DFT results

HSE06@PBE run on ZnTe (space group F-43m) finished: calculated bandgap = 2.2 eV; vs lab value: band gap 2.26 eV (cubic, 300 K)
HSE06 run on ScBi3O4Se2 (space group Amm2) finished: calculated bandgap = 2.0 eV
PBE run on CsRbClI (space group Cmm2) finished: calculated bandgap = 3.7 eV
PBE0@PBE run on W2MoS3Se3 (space group Cm) finished: calculated bandgap = 1.9 eV
HSE06@PBE run on CdZrS3 (space group R-3c) finished: calculated bandgap = 2.2 eV
HSE06 run on ZrTi3O8 (space group Cmmm), (1 0 0) facet, 9.7 Å slab finished: calculated bandgap = 3.1 eV
GLLB-SC run on MgCdGe2P4 (space group I-4) finished: calculated bandgap = 2.4 eV
PBEsol run on HfTiO4 (space group P2/c) finished: calculated bandgap = 3.1 eV; vs lab value: HfTiO4 (orthorhombic, Pbcn): optical gap 3.42 eV (film, annealed, indirect allowed transition, XPS Hf:Ti 0.38:0.62, optical absorption)
GW (G0W0@PBE) run on In5AlP6 (space group Pmm2) finished: calculated bandgap = 1.4 eV
PBE0@PBE run on Li3Zn2SbO6 (space group C2/m), (0 1 0) facet, 13.7 Å slab finished: calculated bandgap = 4.8 eV
HSE06 run on SnPb3SSe2Te (space group Pmmm) (remark: doubtful: the step to a band edge, which was taken from another method's bands, may not hold here) finished: calculated bandgap = 0.0 eV
PBE+D3 run on Bi2Sb2TeS5 (space group Cm) finished: calculated bandgap = 0.3 eV